DFT results

r2SCAN+rVV10 gives Li4CaEuPb2 in P4/mmm a shear modulus of 27.6 GPa and a Young's modulus of 65 GPa. r²SCAN predicts that Ra2BaUO6 in No. 14 has a shear modulus of 31 GPa and a Young's modulus of 82 GPa. r²SCAN predicts that InIrS3 in No. 33 has a shear modulus of 63 GPa and a Young's modulus of 162 GPa. r²SCAN predicts that andreyivanovite (CrFeP) in No. 62 (spin-unpolarized) has a shear modulus of 136 GPa and a Young's modulus of 351 GPa. r²SCAN gives TiCuB in No. 62 a shear modulus of 144 GPa and a Young's modulus of 350 GPa. GGA-PBE gives Na2MgCl4 in No. 55 a shear modulus of 12 GPa and a Young's modulus of 31 GPa. r²SCAN gives EuNiIn2 in No. 63 a shear modulus of 30 GPa and a Young's modulus of 78 GPa. r²SCAN gives BaCaAlF7 in C2/m a shear modulus of 31 GPa and a Young's modulus of 81 GPa.